DFT results

InBi (space group P4/nmm), (101) surface, 6.9 Å film
functional: HSE12+SOC
work function: 4.13 eV

trigonal Au7 Cu2 (space group P-31m)
functional: DFT (LDA)
density of states within about 0.4 eV of the Fermi level: 0.275 states/eV per atom

orthorhombic Co2 Cr2 Ni3 Pt1 (space group Fmmm)
functional: DFT (r2SCAN)
remark: doubtful
volume: 11.7 Å³ per atom

orthorhombic Ga1 K1 Sb4 (space group Pnma)
functional: OFR2
theoretical widest gap near the Fermi level: 0.392 eV
theoretical gap between filled and empty levels: 0.392 eV

monoclinic As1 Sc4 Se1 Te3 (space group Cm)
functional: hybrid DFT (HSE06)
density of states within about 0.4 eV of the Fermi level: 0.310 states/eV per atom
energy of mixing from Sc4AsSe4 and Sc4AsTe4 in the I4/m structure: 20.00 meV/atom

monoclinic Cu2 Hg1 In2 S5 (space group Cm)
functional: DFT-PBEsol
formation energy: -0.45 eV per atom

cubic Ag1 In1 Ni4 (space group F-43m)
functional: DFT (LDA)
remark: not the ground state; doubtful
density of states within about 0.4 eV of the Fermi level: 1.025 states/eV per atom

Fe3Al2 (space group Fdd2), (100) surface, 6.4 Å film
functional: DFT-PBEsol
remark: doubtful: the cells may differ in a second way, such as a distortion that only some of them made, so their differences needn't come from the stated change
work function: 4.76 eV

Ag3SiTe4 (space group I-42m), Ga substituting for Si, 1 in 5
functional: DFT (LDA)
remark: doubtful: it includes the strain energy of another functional's geometry
substitution energy: -0.52 eV

MoPd12Au3 (space group P4/mmm)
functional: DFT-PBEsol
density of states within about 0.4 eV of the Fermi level: 1.090 states/eV per atom

tetragonal Co1 Hf4 Zn1 (space group P4/mmm)
functional: SevenNet-0 (machine-learned potential)
elastic constant C44: 10.34 GPa
Poisson's ratio (Hill average): 0.455
longitudinal speed of sound in a polycrystal: 3.240 km/s
transverse speed of sound in a polycrystal: 0.932 km/s
elastic Debye temperature: 119.1 K

tetragonal Hf1 Ni4 Si2 (space group P4_2/mnm), Sn at the Si position, 1 in 8
functional: optB88-vdW
density of states within about 0.4 eV of the Fermi level: 0.741 states/eV per atom